Simulation summary

Calculations on the O-H pair (Oᵢ–Hᵢ) in diamond cubic elemental silicon with HSE06 hybrid DFT yield a binding energy (Fermi energy at the valence band edge, positive = bound) of 0.32 eV, a binding energy (Fermi energy at mid-gap, positive = bound) of 0.32 eV, a binding energy (Fermi energy at the conduction band edge, positive = bound) of 0.49 eV and a binding energy (neutral defects, positive = bound) of 0.30 eV.
Calculations on the C-B pair (C_Si–B_Si) in 3C-carborundum (#216) with HSE06 hybrid DFT yield a binding energy (Fermi energy at the valence band edge, positive = bound) of 0.91 eV, a binding energy (Fermi energy at mid-gap, positive = bound) of -0.06 eV, a binding energy (Fermi energy at the conduction band edge, positive = bound) of -0.06 eV and a binding energy (neutral defects, positive = bound) of 0.47 eV.
Calculations on the F-Al pair (Fᵢ–Al_Ga) in hexagonal gallium mononitride with HSE06 hybrid DFT (remark: Al_Ga–F_i can rearrange into a lower defect; F_i can rearrange into a lower defect) yield a binding energy ((Al_Ga-Fᵢ)⁺¹ formed from Al_Ga⁰ + Fᵢ⁺¹, positive = bound) of 0.30 eV and a binding energy ((Al_Ga-Fᵢ)⁻¹ formed from Al_Ga⁰ + Fᵢ⁻¹, positive = bound) of 0.34 eV.
Calculations on the H-C pair (Hᵢ–C_Al) in sapphire (aluminium oxide) with PBE0 (remark: C_Al–H_i(-2) has rearranged away from the named sites) yield a binding energy ((C_Al-Hᵢ)⁻² formed from C_Al⁻¹ + Hᵢ⁻¹, positive = bound) of 3.72 eV.
With HSE06 hybrid DFT, we obtain for Mg on Si's site next to interstitial O in β-Si3N4 (P63/m) (remark: Mg_Si–O_i(+1) can rearrange into a lower defect; Mg_Si–O_i can rearrange into a lower defect) a binding energy ((Mg_Si-Oᵢ)⁺¹ formed from Mg_Si⁰ + Oᵢ⁺¹, positive = bound) of 1.62 eV.
Calculations on Li on Ga's site next to Li on Ga's site in beta-Ga2O3 (C2/m) with r2SCAN meta-GGA yield a binding energy ((Li_Ga-Li_Ga)⁰ formed from Li_Ga⁰ + Li_Ga⁰, positive = bound) of 1.20 eV, a binding energy ((Li_Ga-Li_Ga)⁻¹ formed from Li_Ga⁻¹ + Li_Ga⁰, positive = bound) of 0.91 eV and a binding energy ((Li_Ga-Li_Ga)⁻³ formed from Li_Ga⁻² + Li_Ga⁻¹, positive = bound) of -0.26 eV.
Calculations on S on As's site next to interstitial H in zinc-blende GaAs (F-43m) with HSE06 hybrid DFT yield a binding energy ((S_As-Hᵢ)⁺² formed from S_As⁺¹ + Hᵢ⁺¹, positive = bound) of -0.36 eV and a binding energy ((S_As-Hᵢ)⁰ formed from S_As⁺¹ + Hᵢ⁻¹, positive = bound) of 0.83 eV.
Calculations on the F-Al pair (F_O–Al_Zn) in zincite (zinc monoxide) with HSE06 hybrid DFT yield a binding energy ((Al_Zn-F_O)⁺² formed from Al_Zn⁺¹ + F_O⁺¹, positive = bound) of -0.80 eV.
With PBE0, we obtain for the vacancy-Ca pair (V_Al–Ca_Al) in 2H-aluminium nitride (remark: the host may rearrange around Ca_Al–v_Al(-1); Ca_Al–v_Al can rearrange into a lower defect; v_Al can rearrange into a lower defect) a binding energy ((Ca_Al-V_Al)⁻¹ formed from Ca_Al⁻¹ + V_Al⁰, positive = bound) of 0.43 eV.
With HSE06 hybrid DFT, we obtain for Nb on Hf's site next to interstitial N in monoclinic HfO2 (P21/c) (remark: Nb_Hf–N_i can rearrange into a lower defect; N_i(-3) can rearrange into a lower defect; the host may rearrange around N_i(-3); N_i can rearrange into a lower defect) a binding energy (Fermi energy at the conduction band edge, positive = bound) of -0.17 eV.
Calculations on the vacancy-Nb pair (V_O–Nb_Zr) in monoclinic zirconium oxide (#14) with r2SCAN meta-GGA yield a binding energy ((Nb_Zr-V_O)⁺³ formed from Nb_Zr⁺¹ + V_O⁺², positive = bound) of -0.25 eV, a binding energy ((Nb_Zr-V_O)⁺² formed from Nb_Zr⁺¹ + V_O⁺¹, positive = bound) of 0.20 eV, a binding energy ((Nb_Zr-V_O)⁺¹ formed from Nb_Zr⁰ + V_O⁺¹, positive = bound) of 0.54 eV, a binding energy ((Nb_Zr-V_O)⁰ formed from Nb_Zr⁰ + V_O⁰, positive = bound) of 0.61 eV, a binding energy ((Nb_Zr-V_O)⁻¹ formed from Nb_Zr⁻¹ + V_O⁰, positive = bound) of 0.50 eV and a binding energy ((Nb_Zr-V_O)⁻² formed from Nb_Zr⁻¹ + V_O⁻¹, positive = bound) of 0.36 eV.
Calculations on Ga on Sn's site next to Nb on Sn's site in rutile SnO2 (P42/mnm) with r2SCAN meta-GGA yield a binding energy ((Ga_Sn-Nb_Sn)⁰ formed from Ga_Sn⁻¹ + Nb_Sn⁺¹, positive = bound) of 0.55 eV.
Calculations on S on N's site next to a vacancy of B in BN (F-43m) with HSE06 hybrid DFT (remark: v_B(-3) may not be converged) yield a binding energy ((S_N-V_B)⁻² formed from S_N⁺¹ + V_B⁻³, positive = bound) of 4.39 eV.
Calculations on the H-N pair (Hᵢ–N_Te) in zinc-blende ZnTe with HSE06 hybrid DFT (remark: the host may rearrange around N_Te–H_i(-2)) yield a binding energy (Fermi energy at the conduction band edge, positive = bound) of 0.54 eV.
With r2SCAN meta-GGA, we obtain for the La-La pair (La_Zr–La_Hf) in ordered Hf₀.₅Zr₀.₅O₂ (#7) (an ordered alloy) (remark: the host may rearrange around La_Hf–La_Zr(+2); the host may rearrange around La_Hf(+1); the host may rearrange around La_Zr(+1)) a binding energy ((La_Hf-La_Zr)⁺² formed from La_Hf⁺¹ + La_Zr⁺¹, positive = bound) of 0.36 eV.
With HSE06 hybrid DFT, we obtain for a vacancy of Cd next to interstitial H in zinc-blende CdTe (F-43m) a binding energy ((V_Cd-Hᵢ)⁺¹ formed from V_Cd⁰ + Hᵢ⁺¹, positive = bound) of 0.80 eV and a binding energy ((V_Cd-Hᵢ)⁻¹ formed from V_Cd⁻² + Hᵢ⁺¹, positive = bound) of 1.31 eV.